## Mn₄GaAlB₄ (space group #12)
DFT-r2SCAN results
electronic density of states near the Fermi level (within about 0.2 eV): 0.593 states/eV per atom
spin polarization ratio near the Fermi energy: -41.41 %
maximum site-projected spin moment: 2.426 μ_B

## Ba2HfTe4 (space group I4/mmm)
DFT-PBEsol results
remark: doubtful
electronic density of states near the Fermi level (within about 0.2 eV): 0.088 states/eV per atom

## ordered ReSe₁.₅Te₀.₅ (space group #156)
PBE+D3(BJ) results
electronic density of states near the Fermi level (within about 0.2 eV): 0.787 states/eV per atom
spin polarization ratio near the Fermi energy: 18.04 %
maximum site-projected spin moment: 0.398 μ_B

## BaPd₂P₂ (space group #123), on the lattice of BaPd2As2
DFT (LDA) results
remark: doubtful
electronic density of states near the Fermi level (within about 0.2 eV): 0.272 states/eV per atom

## MoRu (space group #187), +1.6% biaxial strain in the (0001) plane
DFT-PBEsol results
electronic density of states near the Fermi level (within about 0.2 eV): 1.002 states/eV per atom
average electron speed at the Fermi level: 4.657 10⁵ m/s
energy difference ΔE with respect to the unstrained lattice: 13.15 meV per atom
mean in-plane stress σ∥ (positive = tensile): 8.691 GPa

## La₂MnSnO₆ (space group #225), at 10 GPa
PBEsol+U results
remark: doubtful
electronic density of states near the Fermi level (within about 0.2 eV): 0.095 states/eV per atom
spin polarization ratio near the Fermi energy: 53.03 %

## CuRuRhNiAl₄ (space group #25)
DFT (LDA) results
electronic density of states near the Fermi level (within about 0.2 eV): 0.464 states/eV per atom

## CoAl₃ (space group #123), +2.4% biaxial strain in the (001) plane
DFT-r2SCAN results
electronic density of states near the Fermi level (within about 0.2 eV): 0.461 states/eV per atom
average electron speed at the Fermi level: 5.614 10⁵ m/s
mean in-plane stress σ∥ (positive = tensile): 4.637 GPa

## Co₃Ni₂Ag (space group #164)
rSCAN results
electronic density of states near the Fermi level (within about 0.2 eV): 0.981 states/eV per atom
spin polarization ratio near the Fermi energy: -72.15 %
maximum site-projected spin moment: 2.018 μ_B

## Sc₂BC₂ (space group #139)
DFT-PBEsol results
electronic density of states near the Fermi level (within about 0.2 eV): 0.382 states/eV per atom

## SbNbSe₄ (space group #65)
DFT (LDA) results
electronic density of states near the Fermi level (within about 0.2 eV): 0.378 states/eV per atom

## PbBi (space group #123), -2% biaxial strain in the (110) plane
PW91 results
electronic density of states near the Fermi level (within about 0.2 eV): 0.519 states/eV per atom
average electron speed at the Fermi level: 10.90 10⁵ m/s

## ZrCl (zirconium monochloride), 2D form, -0.8% biaxial strain in its plane
DFT-PBE results
electronic density of states near the Fermi level (within about 0.2 eV): 0.267 states/eV per atom

## TiMo (space group #65), +2.4% shear strain between [100] and [010]
rSCAN results
electronic density of states near the Fermi level (within about 0.2 eV): 1.105 states/eV per atom
average electron speed at the Fermi level: 4.657 10⁵ m/s
energy difference ΔE with respect to the unstrained lattice: 1.370 meV per atom
shearing stress (τ): 1.182 GPa

## ordered Si₀.₅Sn₀.₅ (space group #225)
r2SCAN+D3(BJ)-ATM results
electronic density of states near the Fermi level (within about 0.2 eV): 0.499 states/eV per atom
average electron speed at the Fermi level: 12.95 10⁵ m/s
G_Hill: 28.45 GPa
Hill-averaged Young's modulus: 75.92 GPa
total-energy difference E − E_Pmm2: 244.2 meV per atom
ν (Hill average): 0.334

## TiIrSi₄ (space group #166), on the lattice of TiNiSi4
DFT-PBEsol results
electronic density of states near the Fermi level (within about 0.2 eV): 0.338 states/eV per atom